DFT results

crystal, symmetry, case, functional, remark, result
"a-InGaZnO4 (low density, 4.75 g/cc)", -, "In atom (bonded to 4 O at 2.00 to 2.08 Å), melt-quench model no. 1, without defects", r2SCAN with semicore states, "such values missed their lab check, which had only other elements; a learned potential made the glass", quadrupole coupling constant C_Q of ¹¹⁵In -306 MHz
"H/Si0.5Ge0.5(100)-(2×1) with two H per dimer, one on each atom", -, "O atom (in C2H5O2; bonded to H and C) of reacted acetic acid (turned into C2H5O2 (with H from the slab, on Si)), at a coverage of 0.82/nm²", HSE06 ΔSCF on r2SCAN+rVV10 geometries, one random arrangement of the alloy; other products may be lower, BE(O 1s) relative to E_vac of the surface prior to adsorption (single-line experimental calibration) 537.62 eV
cubic cobalt disilicide (CoSi2), Fm-3m, silver dopant on a cobalt site (Ag_Co), r2SCAN + defect scattering theory, not checked against measurements, residual resistivity per atomic percent in the dilute limit 5.59 μΩ cm per at.%
a-InGaZnO (In:Ga:Zn = 10:1:1), -, "In atom (bonded to 6 O; 3.71 Å from the defect) at an O vacancy (charge +2; the missing O was bonded to 3 In; nearest metals In at 2.1 Å, In at 2.3 Å, In at 2.5 Å, In at 2.9 Å and In at 3.4 Å)", r2SCAN, "such values missed their lab check, which had only other elements; a learned potential made the glass", quadrupole coupling constant C_Q of ¹¹⁵In 136 MHz; EFG tensor asymmetry 0.50
Si32P4O74 supercell representing PSG with Si/P = 8, -, "reaction Si-O + HBr → Si-Br + H-O of one molecule with one Si-O bond, scission of a representative 1.61 Å bond, with 4 O around the attacked silicon and 2 Si subtending 158° at the leaving oxygen", PBE0-D3(BJ) on r2SCAN+rVV10 geometries, the glass is a bond-switching model, "theoretical Γ-point band gap of the cell before the molecule is introduced 7.79 eV; theoretical cell bandgap at the Γ point with the molecule adjacent, prior to reaction 7.23 eV; theoretical Γ-point band gap of the cell at the transition state 6.44 eV; theoretical Eg (supercell, Γ, product state) 7.37 eV"
wurtzite GaN with Zn on 16.7% of the cation sites and Ge on 16.7% of the cation sites, -, "stress-free, one quasi-random Ga32Zn8Ge8N48 cell, single domain", PBEsol, the same calculation in r2SCAN+rVV10 missed its lab check, "piezoelectric strain coefficient d33 2.6 pm/V; piezoelectric strain coefficient d31 -1.4 pm/V; piezoelectric strain coefficient d15 -3.3 pm/V; d33,f of a substrate-clamped film along the c axis 1.88 pm/V"
3C-silicon carbide, -, "cadmium dopant on a carbon site (Cd_C), in the q = +4 charge state", HSE06, "from a small supercell, whose images affect the defect strongly; rough, as an atom is too loosely held to be harmonic", on-site IFC of Cd (isotropic) 10.0 eV/Å²
Pca2_1 ZrO2 (001) slab in vacuum (6 cation layers), -, "polar axis c, each side gains 2 HCl for every 27 Å² cell, face names follow the film's polarization when cut", one-shot HSE06 on r2SCAN+rVV10 orbitals and geometries, "not checked against measurements; the film left that phase as it relaxed, and what it became depends on the search; rough, as the bare film leaves this phase", adsorption energy per HCl relative to the bare film (negative if favorable) -1.293 eV